Formula & Symmetry & Case & measured & Theory & Result \\
\hline
Ag$_2$Te$_3$Mo$_3$O$_{16}$ & No. 5 & - & band gap 2.85 eV & HSE06 & theoretical bandgap 3.3 eV \\
ordered Mg$_{0.2}$Zn$_{0.8}$Se$_{0.2}$Te$_{0.8}$ & No. 160 & - & - & LDA & harmonic mean of the directional hole effective masses 0.254 m₀ \\
Ba$_2$SiTe$_4$ & No. 11 & - & - & SCAN+rVV10 & theoretical bandgap 1.4 eV \\
NbCoPb & No. 216 & in the NbIrPb lattice & - & HSE06 & maximum local spin moment 1.470 μ_B \\